Computed values

With r2SCAN ΔSCF on r2SCAN+rVV10 geometries, we obtain for a Y atom (in C12H14Y; bonded to 10 C, and to 2 O of the surface) of the adsorbed product of the step O-H* + Y(MeCp)3 → O-Y(MeCp)2* + MeCpH on α-cristobalite SiO2(101) with 4.9 single silanols per nm² (coverage 0.61 per nm²) (remark: its lab check passed, but had no case like this; its calibration, in a metal, may not carry over; the product may have lower forms; less sure for a transition metal in a compound) a binding energy Eb of the yttrium 3d5/2 level with respect to the vacuum level of the surface without adsorbates (calibrated to one measured line) of 162.22 eV.